| crystal | symmetry | functional | result |
|---|---|---|---|
| Ca₂La₃Rh₂ | C2/m, No. 12 | r2SCAN meta-GGA | avg. Bader vol. (Ca) 18.8 Å3; avg. Bader vol. (La) 33.5 Å3; avg. Bader vol. (Rh) 37.5 Å3 |
| Sr2CuAl | R3m | r2SCAN+rVV10 | spectral reflectance R(λ) at 450 nm 59 %; spectral reflectance R(λ) at 550 nm 63 %; spectral reflectance R(λ) at 633 nm 70 %; spectral reflectance R(λ) at 650 nm 71 % |
| U₅O₁₂Cl | Pmma, No. 51 | r2SCAN+U | EFG V_zz (Cl) 5.43 ×10²¹ V/m²; η_Q(Cl) 0.85; magnitude of C_Q(Cl) 10.7 MHz; Cl NQR frequency ν_NQR (highest line) 5.97 MHz |
| NaScPo₂ | R3̄m, No. 166 | r2SCAN+rVV10 | energy separation between the two highest valence bands 0.00 eV |
| Sn₂BiAs | R3̄m, No. 166 | r2SCAN+rVV10 | mean atoms-in-molecules (AIM) charge on Sn 0.46 e; mean atoms-in-molecules (AIM) charge on Bi -0.23 e; mean atoms-in-molecules (AIM) charge on As -0.69 e |
| Gd₂Co₂Al | Immm, No. 71 | r2SCAN meta-GGA | interband imaginary permittivity ε″ at 3 eV 12; interband imaginary permittivity ε″ at 5 eV 6.2 |
| Y₃Pt₂Sn₄ | C2/m, No. 12 | r2SCAN meta-GGA | volume 24.5 A^3/atom |
| Sr₃Ga₂SbO₉ | P3̄m1, No. 164 | r2SCAN meta-GGA | avg. Bader vol. (Sr) 15.7 Å3; avg. Bader vol. (Ga) 6.6 Å3; avg. Bader vol. (Sb) 8.3 Å3; avg. Bader vol. (O) 12.6 Å3 |